Computed values

Al(CH2CHCH2)Cl2 adsorbed on Al/Co-terminated CoAl(110) | r2SCAN+rVV10//rev-vdW-DF2 (remark: the same calculation in rev-vdW-DF2 missed its lab check on binding energies; some starts fell apart, so it may be short-lived; the slab's lower magnetic state isn't used) | harmonic free energy of adsorption at 10 Pa (200 °C) -1.82 eV | harmonic free energy of adsorption at 10 Pa (300 °C) -1.52 eV | harmonic free energy of adsorption at 10 Pa (400 °C) -1.22 eV
BH2F_ads on molybdenum (110) | RPBE//rev-vdW-DF2 (remark: the same calculation in rev-vdW-DF2 missed its lab check on binding energies) | harmonic free energy of adsorption at 10 Pa (200 °C) -0.25 eV | harmonic free energy of adsorption at 10 Pa (300 °C) 0.00 eV | harmonic free energy of adsorption at 10 Pa (400 °C) 0.25 eV
CH3CH2CH3 adsorbed on the Al-terminated Al3Ti(110) surface | rev-vdW-DF2 (remark: this method missed its lab check on binding energies) | harmonic free energy of adsorption at 10 Pa (200 °C) 0.78 eV | harmonic free energy of adsorption at 10 Pa (300 °C) 0.99 eV | harmonic free energy of adsorption at 10 Pa (400 °C) 1.19 eV
adsorbed SiH3CH3 on Si-terminated C54-TiSi2(111) | optB88-vdW//rev-vdW-DF2 (remark: the same calculation in rev-vdW-DF2 missed its lab check on binding energies) | harmonic free energy of adsorption at 10 Pa (200 °C) 0.71 eV | harmonic free energy of adsorption at 10 Pa (300 °C) 0.93 eV | harmonic free energy of adsorption at 10 Pa (400 °C) 1.15 eV
BCl3_ads on tungsten (110) | rev-vdW-DF2 (remark: this method missed its lab check on binding energies) | harmonic free energy of adsorption at 10 Pa (200 °C) -0.84 eV | harmonic free energy of adsorption at 10 Pa (300 °C) -0.58 eV | harmonic free energy of adsorption at 10 Pa (400 °C) -0.33 eV
HI_ads on copper (111) | optB88-vdW//rev-vdW-DF2 (remark: the same calculation in rev-vdW-DF2 missed its lab check on binding energies) | harmonic free energy of adsorption at 10 Pa (200 °C) 0.63 eV | harmonic free energy of adsorption at 10 Pa (300 °C) 0.83 eV | harmonic free energy of adsorption at 10 Pa (400 °C) 1.02 eV
CH3CH2CH3_ads on nickel (111) | optB88-vdW//rev-vdW-DF2 (remark: the same calculation in rev-vdW-DF2 missed its lab check on binding energies) | harmonic free energy of adsorption at 10 Pa (200 °C) 0.62 eV | harmonic free energy of adsorption at 10 Pa (300 °C) 0.84 eV | harmonic free energy of adsorption at 10 Pa (400 °C) 1.05 eV
Al/Sc-terminated Al3Sc(111) with adsorbed CH3NC(CH3)NCH2 | RPBE//rev-vdW-DF2 (remark: the same calculation in rev-vdW-DF2 missed its lab check on binding energies) | harmonic free energy of adsorption at 10 Pa (200 °C) -0.24 eV | harmonic free energy of adsorption at 10 Pa (300 °C) 0.06 eV | harmonic free energy of adsorption at 10 Pa (400 °C) 0.35 eV
Hacac adsorbed on Ru(10-15), Hacac: acetylacetone (enol) | r2SCAN+rVV10//rev-vdW-DF2 (remark: the same calculation in rev-vdW-DF2 missed its lab check on binding energies) | harmonic free energy of adsorption at 10 Pa (200 °C) -1.43 eV | harmonic free energy of adsorption at 10 Pa (300 °C) -1.13 eV | harmonic free energy of adsorption at 10 Pa (400 °C) -0.85 eV
SiF3N(CH3)2 adsorbed on the Si-terminated Mo3Si(110) surface | optB88-vdW//rev-vdW-DF2 (remark: the same calculation in rev-vdW-DF2 missed its lab check on binding energies) | harmonic free energy of adsorption at 10 Pa (200 °C) 0.64 eV | harmonic free energy of adsorption at 10 Pa (300 °C) 0.90 eV | harmonic free energy of adsorption at 10 Pa (400 °C) 1.16 eV
CH3CCH adsorbed on the Si-terminated NiSi2(111) surface | rev-vdW-DF2 (remark: this method missed its lab check on binding energies) | harmonic free energy of adsorption at 10 Pa (200 °C) -0.45 eV | harmonic free energy of adsorption at 10 Pa (300 °C) -0.18 eV | harmonic free energy of adsorption at 10 Pa (400 °C) 0.09 eV
cyclo[CH2CH2CH2CHCH] ring adsorbed on Si-terminated IrSi(011) (b < a < c setting) | r2SCAN+rVV10//rev-vdW-DF2 (remark: the same calculation in rev-vdW-DF2 missed its lab check on binding energies) | harmonic free energy of adsorption at 10 Pa (200 °C) -0.05 eV | harmonic free energy of adsorption at 10 Pa (300 °C) 0.24 eV | harmonic free energy of adsorption at 10 Pa (400 °C) 0.52 eV
SiH2I2 on Si-terminated TiSi(210) (b < c < a setting) | RPBE//rev-vdW-DF2 (remark: the same calculation in rev-vdW-DF2 missed its lab check on binding energies; some starts fell apart, so it may be short-lived) | harmonic free energy of adsorption at 10 Pa (200 °C) 0.54 eV | harmonic free energy of adsorption at 10 Pa (300 °C) 0.80 eV | harmonic free energy of adsorption at 10 Pa (400 °C) 1.06 eV
SiH3Cl adsorbed on the Si-terminated TaSi2(10-12) surface | r2SCAN+rVV10//rev-vdW-DF2 (remark: the same calculation in rev-vdW-DF2 missed its lab check on binding energies) | harmonic free energy of adsorption at 10 Pa (200 °C) 0.19 eV | harmonic free energy of adsorption at 10 Pa (300 °C) 0.44 eV | harmonic free energy of adsorption at 10 Pa (400 °C) 0.70 eV
Mo/N-terminated β-Mo2N(001) with adsorbed MoF4 | optB88-vdW//rev-vdW-DF2 (remark: the same calculation in rev-vdW-DF2 missed its lab check on binding energies) | harmonic free energy of adsorption at 10 Pa (200 °C) -3.77 eV | harmonic free energy of adsorption at 10 Pa (300 °C) -3.45 eV | harmonic free energy of adsorption at 10 Pa (400 °C) -3.12 eV
SiF3N(CH3)2–MoSi2(110) adsorption system (tetragonal substrate, molybdenum/silicon surface termination) | rev-vdW-DF2 (remark: this method missed its lab check on binding energies) | harmonic free energy of adsorption at 10 Pa (200 °C) 0.69 eV | harmonic free energy of adsorption at 10 Pa (300 °C) 0.97 eV | harmonic free energy of adsorption at 10 Pa (400 °C) 1.25 eV
SiClI3 adsorbed on Ru/Si-terminated CsCl-type RuSi(110) | rev-vdW-DF2 (remark: this method missed its lab check on binding energies; some starts fell apart, so it may be short-lived) | harmonic free energy of adsorption at 10 Pa (200 °C) 0.11 eV | harmonic free energy of adsorption at 10 Pa (300 °C) 0.38 eV | harmonic free energy of adsorption at 10 Pa (400 °C) 0.64 eV
CH3Cl(ads) on nitrogen-terminated ε-TaN(10-11) | rev-vdW-DF2 (remark: this method missed its lab check on binding energies) | harmonic free energy of adsorption at 10 Pa (200 °C) 0.00 eV | harmonic free energy of adsorption at 10 Pa (300 °C) 0.22 eV | harmonic free energy of adsorption at 10 Pa (400 °C) 0.44 eV
W(C6H6)2 adsorbed on Si-terminated tetragonal WSi2(112) | optB88-vdW//rev-vdW-DF2 (remark: the same calculation in rev-vdW-DF2 missed its lab check on binding energies) | harmonic free energy of adsorption at 10 Pa (200 °C) 0.02 eV | harmonic free energy of adsorption at 10 Pa (300 °C) 0.28 eV | harmonic free energy of adsorption at 10 Pa (400 °C) 0.55 eV
AlH2Cl adsorbed on Al-terminated RuAl(100) | rev-vdW-DF2 (remark: this method missed its lab check on binding energies) | harmonic free energy of adsorption at 10 Pa (200 °C) -1.09 eV | harmonic free energy of adsorption at 10 Pa (300 °C) -0.82 eV | harmonic free energy of adsorption at 10 Pa (400 °C) -0.56 eV
Si-terminated NbSi2(10-12) with an adsorbed I atom | RPBE//rev-vdW-DF2 (remark: the same calculation in rev-vdW-DF2 missed its lab check on binding energies) | harmonic free energy of adsorption at 10 Pa (200 °C) -1.25 eV | harmonic free energy of adsorption at 10 Pa (300 °C) -1.05 eV | harmonic free energy of adsorption at 10 Pa (400 °C) -0.84 eV
Ir(MeCp)(cod) adsorbed on Ir(211), cod: 1,5-cyclooctadiene | r2SCAN+rVV10//rev-vdW-DF2 (remark: the same calculation in rev-vdW-DF2 missed its lab check on binding energies) | harmonic free energy of adsorption at 10 Pa (200 °C) -3.58 eV | harmonic free energy of adsorption at 10 Pa (300 °C) -3.26 eV | harmonic free energy of adsorption at 10 Pa (400 °C) -2.93 eV
Al/Rh-terminated RhAl(110) with adsorbed AlHI2 | rev-vdW-DF2 (remark: this method missed its lab check on binding energies; a bond is so stretched that an adsorbate may be little more than its pieces; some starts fell apart, so it may be short-lived) | harmonic free energy of adsorption at 10 Pa (200 °C) -1.78 eV | harmonic free energy of adsorption at 10 Pa (300 °C) -1.52 eV | harmonic free energy of adsorption at 10 Pa (400 °C) -1.26 eV
CH3OH adsorbed on the Si-terminated Mo5Si3(110) surface | r2SCAN+rVV10//rev-vdW-DF2 (remark: the same calculation in rev-vdW-DF2 missed its lab check on binding energies) | harmonic free energy of adsorption at 10 Pa (200 °C) 0.47 eV | harmonic free energy of adsorption at 10 Pa (300 °C) 0.72 eV | harmonic free energy of adsorption at 10 Pa (400 °C) 0.96 eV
AlH2(dmap) adsorbed on Al/Ni-terminated NiAl(110), dmap: 1-dimethylamino-2-propoxide | r2SCAN+rVV10//rev-vdW-DF2 (remark: the same calculation in rev-vdW-DF2 missed its lab check on binding energies) | harmonic free energy of adsorption at 10 Pa (200 °C) -1.11 eV | harmonic free energy of adsorption at 10 Pa (300 °C) -0.82 eV | harmonic free energy of adsorption at 10 Pa (400 °C) -0.54 eV
CH3CH(CH3)OH_ads on rhodium (111) | r2SCAN+rVV10//rev-vdW-DF2 (remark: the same calculation in rev-vdW-DF2 missed its lab check on binding energies; the slab's lower magnetic state isn't used) | harmonic free energy of adsorption at 10 Pa (200 °C) 0.20 eV | harmonic free energy of adsorption at 10 Pa (300 °C) 0.45 eV | harmonic free energy of adsorption at 10 Pa (400 °C) 0.69 eV
AlI adsorbed on an aluminum-terminated γ-TiAl(110) slab | r2SCAN+rVV10//rev-vdW-DF2 (remark: the same calculation in rev-vdW-DF2 missed its lab check on binding energies; the slab's lower magnetic state isn't used) | harmonic free energy of adsorption at 10 Pa (200 °C) -1.73 eV | harmonic free energy of adsorption at 10 Pa (300 °C) -1.48 eV | harmonic free energy of adsorption at 10 Pa (400 °C) -1.24 eV
Si/Ti-terminated Ti5Si3(0001) with adsorbed TiI4 | RPBE//rev-vdW-DF2 (remark: the same calculation in rev-vdW-DF2 missed its lab check on binding energies; its magnetic state may differ from rev-vdW-DF2's; the program warned about an electronic state; some starts fell apart, so it may be short-lived) | harmonic free energy of adsorption at 10 Pa (200 °C) -0.25 eV | harmonic free energy of adsorption at 10 Pa (300 °C) 0.02 eV | harmonic free energy of adsorption at 10 Pa (400 °C) 0.30 eV
SiHCl3 adsorbate on PtSi(011) with Si termination, indexed with axes b < a < c | rev-vdW-DF2 (remark: this method missed its lab check on binding energies) | harmonic free energy of adsorption at 10 Pa (200 °C) 0.82 eV | harmonic free energy of adsorption at 10 Pa (300 °C) 1.05 eV | harmonic free energy of adsorption at 10 Pa (400 °C) 1.28 eV
Co/Si-terminated CoSi(100) with adsorbed PH3 | optB88-vdW//rev-vdW-DF2 (remark: the same calculation in rev-vdW-DF2 missed its lab check on binding energies) | harmonic free energy of adsorption at 10 Pa (200 °C) -0.42 eV | harmonic free energy of adsorption at 10 Pa (300 °C) -0.19 eV | harmonic free energy of adsorption at 10 Pa (400 °C) 0.04 eV
HF adsorbed on Ni/Si-terminated NiSi(111) | optB88-vdW//rev-vdW-DF2 (remark: the same calculation in rev-vdW-DF2 missed its lab check on binding energies) | harmonic free energy of adsorption at 10 Pa (200 °C) 0.68 eV | harmonic free energy of adsorption at 10 Pa (300 °C) 0.86 eV | harmonic free energy of adsorption at 10 Pa (400 °C) 1.05 eV
Al(CH3CH(CH2)CH3)Br2 adsorbed at the (110) face of Al3Ta with Al termination | RPBE//rev-vdW-DF2 (remark: the same calculation in rev-vdW-DF2 missed its lab check on binding energies) | harmonic free energy of adsorption at 10 Pa (200 °C) 0.45 eV | harmonic free energy of adsorption at 10 Pa (300 °C) 0.74 eV | harmonic free energy of adsorption at 10 Pa (400 °C) 1.03 eV